Calculated properties

Compound & Symmetry & Method & Remark & Result \\
\hline
TaMo2Se6 & C2/m & r²SCAN+rVV10 & - & real part of the relative permittivity at 633 nm 9.3; absorptive part ε$_{2}$ of the complex permittivity for 633 nm light 8.2 \\
Cu3AmTe3 & R-3 & r²SCAN & - & magnetic polarization J 0.42 T; spin polarization at the Fermi level 62 % \\
Ca3Al2P4 & C2/c & r²SCAN & - & second-order elastic constant C$_{44}$ 34.8 GPa; second-order elastic constant C$_{55}$ 39.2 GPa; second-order elastic constant C$_{66}$ 43.7 GPa; second-order elastic constant C$_{15}$ 0.1 GPa; second-order elastic constant C$_{25}$ -2.5 GPa; second-order elastic constant C$_{35}$ -11.6 GPa \\
monoclinic BaLi$_{3}$Sb$_{2}$ & C2/m, monoclinic & r²SCAN+rVV10 shifted to the HSE06 gap & - & long-wavelength index of refraction 3.11; ε$_{∞}$ 9.70; refractive index at 589 nm 3.49; Δn (long-wavelength limit) 0.281; refractive-index anisotropy at 589 nm 0.490; direct optical absorption onset E$_{onset}$ at 1 μm⁻¹ 1.17 eV \\
rhombohedral Nb$_{3}$O$_{24}$P$_{6}$W & R3, rhombohedral & HSE & - & computed smallest direct gap 0.74 eV \\
orthorhombic BiHMg$_{2}$ & Pnma, orthorhombic & r²SCAN & - & m$_{e}$* 0.33 mₑ \\
cubic Al$_{20}$LuV$_{2}$ & Fd$\bar{3}$m, cubic & r²SCAN & - & real part of the relative permittivity at 633 nm -13; absorptive part ε$_{2}$ of the complex permittivity for 633 nm light 31 \\
hexagonal LaP$_{2}$Pt$_{2}$Sr & P6$_{3}$/mmc, hexagonal & r²SCAN & - & imaginary part of the dielectric constant due to interband transitions at 0.5 eV 7.1; imaginary part of the dielectric constant due to interband transitions at 0.75 eV 17; imaginary part of the dielectric constant due to interband transitions at 1 eV 24; imaginary part of the dielectric constant due to interband transitions at 1.25 eV 22; imaginary part of the dielectric constant due to interband transitions at 1.5 eV 13; imaginary part of the dielectric constant due to interband transitions at 2 eV 7.3 \\
Hf2N & I41/amd & r²SCAN & - & incompressibility 191 GPa \\
Y6Ag5Ge & Cmmm & r²SCAN & - & Y 4d electron count per atom (filled states) 2.1; band center ε_4d − E$_{F}$ of occupied Y states -2.07 eV; Ag 4d electron count per atom (filled states) 9.7; band center ε_4d − E$_{F}$ of occupied Ag states -5.28 eV; Ge 4s electron count per atom (filled states) 1.4; band center ε_4s − E$_{F}$ of occupied Ge states -8.67 eV \\
hexagonal CaGeRh$_{3}$Sn & P$\bar{6}$m2, hexagonal & r²SCAN & - & spectral width of the hyperbolic regime 0.00 eV; mean imaginary part of the interband dielectric function from 800 to 2500 nm 22 \\
triclinic C$_{9}$H$_{12}$ClN$_{3}$O$_{3}$Zn & P$\bar{1}$, triclinic & r²SCAN+rVV10 & - & atomic volume 9.9 Å³/atom \\
V2AlB6 & P6/mmm & r²SCAN & - & imaginary part of the dielectric constant due to interband transitions at 0.5 eV 41; imaginary part of the dielectric constant due to interband transitions at 0.75 eV 34; imaginary part of the dielectric constant due to interband transitions at 1 eV 30; imaginary part of the dielectric constant due to interband transitions at 1.25 eV 36; imaginary part of the dielectric constant due to interband transitions at 1.5 eV 27; imaginary part of the dielectric constant due to interband transitions at 2 eV 22 \\
cubic CCe$_{3}$In & Pm$\bar{3}$m, cubic & r²SCAN & - & formation energy from the elements -0.48 eV/atom \\
hexagonal GaMg$_{3}$Rh$_{2}$Y$_{3}$ & P$\bar{6}$2m, hexagonal & r²SCAN & - & lightness (L*) 81; CIELAB a* 1; CIELAB yellow-blue coordinate b* -1; chroma (C*$_{ab}$) 1 \\
C10H12O4N2 & P-1 & r²SCAN+rVV10 & - & second-order elastic constant C$_{11}$ 34.7 GPa; second-order elastic constant C$_{12}$ 6.6 GPa; second-order elastic constant C$_{13}$ 10.1 GPa; second-order elastic constant C$_{22}$ 80.4 GPa; second-order elastic constant C$_{23}$ 39.5 GPa; second-order elastic constant C$_{33}$ 31.9 GPa \\
monoclinic Ac$_{4}$N$_{2}$STe$_{2}$ & C2/m, monoclinic & r²SCAN+rVV10 & - & density-of-states mass of conduction electrons 1.7 mₑ; effective conduction band density of states (300 K) 5.7e+19 cm^-3; energy separation to the next conduction band 1.25 eV; m$_{h}$* 0.70 mₑ; density-of-states mass m$_{d}$* for holes 1.1 mₑ; effective density of states in the valence band at room temperature 3e+19 cm^-3 \\
tetragonal Cl$_{4}$CuGa & P$\bar{4}$2c, tetragonal & r²SCAN & - & Cu 3d electron count per atom (filled states) 9.8; occupied Cu 3d band center relative to the valence band maximum -0.41 eV; Ga 4s electron count per atom (filled states) 0.8; occupied Ga 4s band center relative to the valence band maximum -9.58 eV; Ga 4p electron count per atom (filled states) 1.5; Cl 3p electron count per atom (filled states) 5.4 \\
cubic FeGaTa$_{6}$ & Pm$\bar{3}$, cubic & r²SCAN & - & nearest-neighbour Ta–Ta distance 2.52 angstrom; closest Ta–Fe contact distance 2.85 angstrom; closest Ta–Ga contact distance 2.87 angstrom \\
tetragonal Ag$_{2}$CuZn & P4mm, tetragonal & r²SCAN & - & atomic volume 14.9 Å³/atom \\
tetragonal AuIrNSr$_{2}$ & P4/mmm, tetragonal & r²SCAN & metallic, and in good metals electrons carry most of the heat & Pugh's ratio B/G 1.98; P-wave velocity V$_{P}$ 3.92 km/s; transverse acoustic velocity 2.15 km/s; average acoustic velocity 2.40 km/s; θ$_{D}$ 255 K; κ$_{ph}$,min 0.58 W/m·K \\
orthorhombic H$_{2}$LiMnO$_{8}$P$_{2}$ & P2$_{1}$2$_{1}$2, orthorhombic & r²SCAN+U & - & manganese site moment 3.37 μ_B \\
alpha′-Ag$_{3}$In & Pm$\bar{3}$m, cubic & r²SCAN & - & lightness (L*) 94; CIELAB a* -3; CIELAB yellow-blue coordinate b* 11; chroma (C*$_{ab}$) 11 \\
ScTiV2O6 & R3 & r²SCAN+U & - & formation energy from the elements -3.04 eV/atom \\